chromium aluminum indium selenide (Cr2AlInSe6) (Cm) was studied in r2SCAN+rVV10, where its volume equals 23.2 Å³/atom. Within r2SCAN meta-GGA, a (001)-oriented surface of cobalt tellurite (CoTeO3) (Pnma) (7.9 Å thin film) (remark: not the ground state) is found to have a net magnetic moment of 0.60 μB/atom. Within r2SCAN+SOC, intermetallic Ir2AuZn3(110) (P4/mmm) (8.7 Å thin film) is found to have a work function of 5.02 eV. Within r2SCAN+D3(BJ), Y3AgZn2 (P4/mmm) is found to have a formation energy of -0.38 eV/atom. intermetallic YIrBi(10-10) (P-62m) (19.7 Å thin film) was studied in MS0 (remark: doubtful: it includes the strain energy of another functional's geometry), where its surface energy equals 1.16 J/m2. Within GAM, intermetallic UAu2 (P6/mmm) (remark: not the ground state) is found to have a theoretical band gap of 0.00 eV. Within SevenNet-l3i5 (machine-learned potential), silver tantalum niobium oxide (Ag4Ta3NbO12) (Im-3m) (remark: doubtful: the cell and its end members may not have kept one structure) is found to have an energy of mixing from AgTaO3 and AgNbO3 in the Pm-3m structure of -0.113 meV/atom. Within PET-OMAD-S+D3(BJ) (machine-learned potential), BiCaMg2P (P3m1) is found to have a shear modulus (Hill average) of 31.92 GPa, a Young's modulus (Hill average) of 78.97 GPa, an elastic constant C11 of 93.34 GPa, an elastic constant C12 of 38.01 GPa, an elastic constant C13 of 29.43 GPa and an elastic constant C33 of 74.51 GPa. Within GGA-PBEsol, intermetallic ScZr2Co(100) (Pnma) (9.2 Å thin film) is found to have a theoretical band gap of 0.00 eV. Within HISS+SOC, a (10-11)-oriented surface of hexalithium uranate (Li6UO6) (R-3m) (15.5 Å thin film) is found to have an ionization energy of 6.09 eV. Pt replacing Au in B11 AuTi (P4/nmm) (sublattice concentration 1/16) was studied in r2SCAN meta-GGA, where its substitution energy equals -0.77 eV. Within GGA-PBEsol, Ag2GeHgTe4(100) (I-42m) (9.5 Å thin film) is found to have a surface energy of 0.42 J/m2. Within r2SCAN meta-GGA, intermetallic HfZrAl3 (C2) is found to have a volume of 18.2 Å³/atom. The (010) surface of Pb4SnSe2Te3 (Imm2) (12.6 Å film) was studied in HSE06 hybrid DFT, where its theoretical band gap equals 1.40 eV. Within GGA-PBEsol, a neutral Te-on-Ga antisite defect in indium gallium aluminum telluride (In2GaAlTe4) (I-42m) (relative to the pure elements, supercell of 32 atoms) is found to have a formation energy of 2.16 eV. Within r2SCAN meta-GGA, intermetallic Mn5Ni(10-10) (P-62m) (3.7 Å thin film) is found to have a work function of 4.42 eV.